{"compound": "the reaction MoCp2Cl2* → MoCpCl2* + (Cp)* on Mo(110) precovered with 5.7 CH3 per nm²", "system": "1.75 nm² cell", "method": "harmonic transition-state theory on rev-vdW-DF2", "remark": "this method missed its lab check on clean surfaces' barriers; any barrier to entering the layer is left out; no saddle, and the path may rise further; may be too fast, as any rise to the separated fragments isn't counted", "base-10 logarithm of the reaction probability per incident gas molecule at 300 °C, if not blocked by the layer": -0.5}
{"compound": "N2H4* → 2 NH2* on CH3-precovered Ru(0001) (5.9 CH3/nm²)", "system": "supercell area of 1.02 nm²", "method": "harmonic transition-state theory on RPBE//rev-vdW-DF2", "remark": "any barrier to entering the layer is left out", "base-10 logarithm of the reaction probability per incident gas molecule at 300 °C, if not blocked by the layer": -4.8}